{"compound": "orthorhombic Hf2 La1 Na1 O6", "space_group": "Amm2", "system": "P = 4 GPa", "method": "GGA-PBE", "harmonic mean of the directional hole effective masses [mₑ]": 1.415}
{"compound": "CdZn3S3Se", "space_group": "P3m1", "method": "optB88-vdW", "harmonic mean of the directional hole effective masses [mₑ]": 0.324}
{"compound": "alpha-LiAlO2", "space_group": "R-3m", "system": "+1.5% biaxial strain in the (0001) plane", "method": "r²SCAN+D3(BJ)", "harmonic mean of the directional hole effective masses [mₑ]": 1.756}
{"compound": "orthorhombic ordered Si0.25Ge0.75O2", "space_group": "Immm", "method": "MS2", "harmonic mean of the directional hole effective masses [mₑ]": 1.294}
{"compound": "orthorhombic Ga1 In2 P3", "space_group": "Imm2", "system": "+1.5% strain along the [100] axis, no transverse cell relaxation", "method": "DFT-LDA", "harmonic mean of the directional hole effective masses [mₑ]": 0.146, "energy difference ΔE with respect to the unstrained lattice [meV per atom]": 2.030, "applied uniaxial stress (σ > 0 for tension) [GPa]": 1.943}
{"compound": "InSc3N4", "space_group": "P-6m2", "method": "RPBE", "harmonic mean of the directional hole effective masses [mₑ]": 0.297}
{"compound": "Sn2Ge2SSe3", "space_group": "Pm", "system": "+0.75% shear strain between [001] and [100]", "method": "r²SCAN+rVV10", "harmonic mean of the directional hole effective masses [mₑ]": 0.428, "energy difference ΔE with respect to the unstrained lattice [meV per atom]": 0.093, "tangential stress [GPa]": 0.155}
{"compound": "LuScAlN3", "space_group": "Imm2", "method": "GGA-PBE", "harmonic mean of the directional hole effective masses [mₑ]": 0.378}